[LDA] trigonal SnSi2CGe2 (space group P3m1), (11-20) facet, film thickness 3.8 Å: surface formation energy = 1.03 J/m2
[SevenNet-0 (machine-learned potential)] orthorhombic Nb3N5 (space group Cmcm), (001) facet, film thickness 15.5 Å: surface formation energy = 1.02 J/m2
[LDA] monoclinic ordered RuGe0.5Si0.5 (space group P21), (001) facet, film thickness 4.8 Å (remark: doubtful: it includes the strain energy of another functional's geometry): surface formation energy = 2.43 J/m2
[EAM (force field)] tetragonal Ti4AgCu (space group P4/mmm), (110) facet, film thickness 6.2 Å: surface formation energy = 1.38 J/m2
[MACE-MPA-0 (machine-learned potential)] orthorhombic Pb3Se2Te (space group Immm), (100) facet, film thickness 8.9 Å: surface formation energy = 0.21 J/m2
[LDA] rhombohedral B2NP (space group R3m), (11-20) facet, film thickness 4.4 Å (remark: doubtful: it includes the strain energy of another functional's geometry): surface formation energy = 1.31 J/m2
[WC] L10 iron platinum, (110) facet, film thickness 11.4 Å (remark: doubtful: it includes the strain energy of another functional's geometry): surface formation energy = 2.68 J/m2
[PET-OMat-S+D3(BJ) (machine-learned potential)] rhombohedral ordered Ga0.8Al0.2Sb (space group R3m), (11-20) facet, film thickness 6.6 Å: surface formation energy = 0.69 J/m2